Calculated properties

orthorhombic MgSnCdO3 (Pmm2); r²SCAN; hole mass (harmonic mean over directions): 1.306 m_e
rhombohedral AlB3N4 (R3m), at p = 4.5 GPa; PBE+D3; hole mass (harmonic mean over directions): 0.958 m_e
tetragonal ordered Ga0.5Al0.5Sb (P-4m2); WC; hole mass (harmonic mean over directions): 0.095 m_e; shear modulus (Hill average): 30.05 GPa; Young's modulus (Hill average): 76.00 GPa; elastic constant C11: 99.45 GPa; elastic constant C12: 22.32 GPa
rhombohedral AlB3N2P2 (R3m); BLYP; hole mass (harmonic mean over directions): 0.432 m_e
trigonal ZrSiC2 (P3m1); GGA-PBE; hole mass (harmonic mean over directions): 0.584 m_e
tetragonal Ti2LaLiO6 (I-42m), at p = 6 GPa; GGA-PBEsol (remark: doubtful); hole mass (harmonic mean over directions): 2.642 m_e
monoclinic GaScO3 (C2/m), under +3.38% shear between [001] and [010]; GGA-PBEsol (remark: doubtful); hole mass (harmonic mean over directions): 1.348 m_e
trigonal ordered SnS0.5Se1.5 (P3m1), -2.25% equibiaxial strain in (0001); PBE+D3(BJ) (remark: doubtful); hole mass (harmonic mean over directions): 0.531 m_e
monoclinic B6N5P (Cm); r²SCAN; hole mass (harmonic mean over directions): 0.328 m_e
AlTaO4 (C2/m), -3% biaxial strain in the (001) plane; GGA-PBE (remark: doubtful); hole mass (harmonic mean over directions): 2.401 m_e
double perovskite LaNaCs2Cl6; r²SCAN (remark: doubtful); hole mass (harmonic mean over directions): 2.088 m_e
trigonal ScGe2SbTe5 (P3m1), under biaxial strain of +2.4% in the (0001) plane, other dimensions fixed; LDA; hole mass (harmonic mean over directions): 0.142 m_e; energy relative to the unstrained cell: 10.49 meV/atom; mean in-plane stress, positive in tension: 2.538 GPa